[PBEsol (partly with r2SCAN force constants) + T-matrix and Boltzmann transport] BN (F-43m), P on B's site, charge +2, no free-carrier scattering, 1e20 defects/cm³ (remark: the same calculation in r2SCAN missed its lab check on dopants that give free carriers; the defect's scattering is probably a little low): mean phonon scattering rate at 3 THz due solely to defect-induced IFC changes = 0.012 ns⁻¹, mean phonon scattering rate at 4 THz due solely to defect-induced IFC changes = 0.042 ns⁻¹, mean phonon scattering rate at 6 THz due solely to defect-induced IFC changes = 0.25 ns⁻¹, mean phonon scattering rate at 8 THz due solely to defect-induced IFC changes = 0.80 ns⁻¹, mean phonon scattering rate at 12 THz due solely to defect-induced IFC changes = 3.6 ns⁻¹, mean phonon scattering rate at 16 THz due solely to defect-induced IFC changes = 16 ns⁻¹
[r2SCAN + T-matrix and Boltzmann transport] monoclinic HfO2 (P21/c), vanadium replacing Hf, q = +1, defect density 1×10²⁰ cm⁻³, without phonon-carrier scattering (remark: this method missed its lab check on dopants that give free carriers; the defect's scattering is probably a little low; the host's anharmonic force constants fit less well than usual): mean phonon scattering rate at 1.5 THz due solely to defect-induced IFC changes = 6.2 ns⁻¹, mean phonon scattering rate at 2 THz due solely to defect-induced IFC changes = 40 ns⁻¹, mean phonon scattering rate at 3 THz due solely to defect-induced IFC changes = 75 ns⁻¹, mean phonon scattering rate at 4 THz due solely to defect-induced IFC changes = 64 ns⁻¹, mean phonon scattering rate at 6 THz due solely to defect-induced IFC changes = 78 ns⁻¹, mean phonon scattering rate at 8 THz due solely to defect-induced IFC changes = 110 ns⁻¹
[r2SCAN + T-matrix and Boltzmann transport] wurtzite GaN (P63mc), B replacing N (B_{N}), 1E20 defects/cm3 of charge +4, B shifted off its lattice site (interstitial-like, adjacent vacancy), phonon scattering by carriers not included (remark: this method missed its lab check on dopants that give free carriers; the defect's scattering is probably a little low; rough, as a distortion around the defect is nearly unstable): mean phonon scattering rate at 1 THz due solely to defect-induced IFC changes = 0.84 ns⁻¹, mean phonon scattering rate at 1.5 THz due solely to defect-induced IFC changes = 8.3 ns⁻¹, mean phonon scattering rate at 2 THz due solely to defect-induced IFC changes = 160 ns⁻¹, mean phonon scattering rate at 3 THz due solely to defect-induced IFC changes = 200 ns⁻¹, mean phonon scattering rate at 4 THz due solely to defect-induced IFC changes = 140 ns⁻¹, mean phonon scattering rate at 6 THz due solely to defect-induced IFC changes = 180 ns⁻¹
[PBEsol (partly with r2SCAN force constants) + T-matrix and Boltzmann transport] bixbyite In2O3 (Ia-3), Sn on In's site, S6-symmetric In site, charge +1, no free-carrier scattering, 1e20 defects/cm³ (remark: the same calculation in r2SCAN missed its lab check on dopants that give free carriers; the defect's scattering is probably a little low): mean phonon scattering rate at 0.5 THz due solely to defect-induced IFC changes = 0.0021 ns⁻¹, mean phonon scattering rate at 1 THz due solely to defect-induced IFC changes = 0.032 ns⁻¹, mean phonon scattering rate at 1.5 THz due solely to defect-induced IFC changes = 0.16 ns⁻¹, mean phonon scattering rate at 2 THz due solely to defect-induced IFC changes = 0.54 ns⁻¹, mean phonon scattering rate at 3 THz due solely to defect-induced IFC changes = 6.9 ns⁻¹, mean phonon scattering rate at 4 THz due solely to defect-induced IFC changes = 11 ns⁻¹